Computed values

Compound & Symmetry & Case & Functional & Remark & Result & experiment \\
\hline
Nb$_{2}$MoRu$_{9}$ & P4/mmm, #123 & at 4 GPa & PBEsol & - & DOS within ~0.4 eV of E$_{F}$ 1.021 states/eV per atom & - \\
V2InC & P63/mmc & -1.5% uniaxial strain along [1-100] & PBE & - & volume 13.4 Å³ per atom & - \\
Ni$_{4}$SiGeO$_{8}$ & F-43m, #216 & biaxial ε$_{∥}$ = -1.5%, (001) plane & CHGNet 0.3.0 (machine-learned potential) & - & energy relative to the unstrained structure 2.845 meV atom⁻¹; direction-averaged in-plane stress σ$_{ip}$ (positive for tension) -3.148 GPa & - \\
In$_{2}$SbCl & R-3m, #166 & - & PBEsol & - & DOS within ~0.2 eV of E$_{F}$ 0.485 states/eV per atom; avg. Fermi velocity v$_{F}$ 5.096 10⁵ m/s & - \\
Sr$_{3}$SiSe & P3m1, #156 & - & r2SCANh & - & calculated band gap 1.28 eV & - \\
CaEuTi2O6 & I-42m & - & AM05+U & - & magnetization M 0.70 μB/atom & - \\
HfTi$_{4}$Se$_{10}$ & P-3m1, #164 & biaxial ε$_{∥}$ = -2.4%, (0001) plane & PW91 & - & DOS within ~0.4 eV of E$_{F}$ 0.312 states/eV per atom & - \\
MgO & - & under uniaxial strain of +1.5% in the [111] direction & PBEsol+D3(BJ) & - & directionally averaged hole effective mass (harmonic mean) 0.843 m0; energy relative to the unstrained structure 2.216 meV atom⁻¹; applied uniaxial stress (σ > 0 for tension) 5.084 GPa & - \\
rutile (TiO$_{2}$) & - & at 2.5 GPa & HSEsol & - & calculated minimum direct band gap 3.229 eV & TiO2 (rutile, P42/mnm) at ambient pressure: smallest direct gap 3.2 eV \\
TaWC2 & P4/mmm & on the lattice of TaNbC2 & LDA & - & DOS within ~0.2 eV of E$_{F}$ 0.430 states/eV per atom; avg. Fermi velocity v$_{F}$ 7.804 10⁵ m/s & - \\
Si$_{5}$GeN$_{8}$ & Pm, #6 & biaxial ε$_{∥}$ = +3%, (001) plane & r²SCAN & - & directionally averaged hole effective mass (harmonic mean) 1.039 m0; direction-averaged in-plane stress σ$_{ip}$ (positive for tension) 13.11 GPa & - \\
ZrWSe$_{3}$Te & P3m1, #156 & - & LDA & - & DOS within ~0.2 eV of E$_{F}$ 0.522 states/eV per atom & - \\
PtCu4 & Immm & +2.4% biaxial strain in the (001) plane & EAM (force field) & doubtful: it relaxed to a cell whose proportions differ from the given one's by over 8% & volume 12.2 Å³ per atom & - \\
CaHf$_{2}$O$_{5}$ & Cmcm, #63 & biaxial ε$_{∥}$ = +1.5%, (001) plane & r²SCAN & doubtful & directionally averaged hole effective mass (harmonic mean) 1.470 m0; energy relative to the unstrained structure 5.918 meV atom⁻¹ & - \\
Ge$_{3}$Si & P-6m2, #187 & under uniaxial strain of -1% in the [0001] direction & r²SCAN & - & volume 21.9 Å³ per atom & - \\
Hf$_{4}$S$_{2}$Se$_{3}$Te$_{3}$ & P3m1, #156 & under uniaxial strain of -2% in the [1-100] direction & PBE+D3(BJ) & - & volume 24.9 Å³ per atom & - \\